Simulation summary

| compound | space group | theory | remark | softest optical mode frequency at q = 0 (negative if unstable) [cm-1] |
|---|---|---|---|---|
| rhombohedral Zn5SSe2Te2 | #160 | Stillinger-Weber (force field) | - | 42.32 |
| orthorhombic WMo3 | #67 | PET-OMat-S (machine-learned potential) | - | 52.05 |
| tetragonal RuIrGaAl | #99 | PET-OMat-S (machine-learned potential) | - | 103.8 |
| monoclinic RhCuAl2 | #12 | DFT-PBEsol | - | 133.1 |
| orthorhombic Ni2InSb | #31 | PET-OMat-S (machine-learned potential) | doubtful: it relaxed to a cell whose proportions differ from the given one's by over 8% | 77.01 |
| NaBiCl4 | C2/m | PET-OMAD-S+D3(BJ) (machine-learned potential) | - | 42.44 |
| trigonal LiInTe2 (lithium indium telluride) | #156 | DFT-PBE | - | 27.14 |
| orthorhombic Pd2Ni3 | #71 | MACE-MPA-0 (machine-learned potential) | - | 104.2 |